Calculated properties

[r2SCAN+rVV10] La₆Ru₂PdBr₃ in C2/m: occupation n_5d per La atom = 2.0, centroid of the occupied La 5d PDOS (E_F = 0) = -2.00 eV, occupation n_4f per La atom = 0.2, centroid of the occupied La 4f PDOS (E_F = 0) = -1.98 eV, occupation n_4d per Ru atom = 7.4, centroid of the occupied Ru 4d PDOS (E_F = 0) = -1.96 eV
[r²SCAN] Ni8GaB2 in C2/m: occupation n_3d per Ni atom = 8.8, centroid of the occupied Ni 3d PDOS (E_F = 0) = -1.98 eV, occupation n_4s per Ga atom = 1.3, centroid of the occupied Ga 4s PDOS (E_F = 0) = -7.65 eV, occupation n_4p per Ga atom = 2.6, centroid of the occupied Ga 4p PDOS (E_F = 0) = -3.99 eV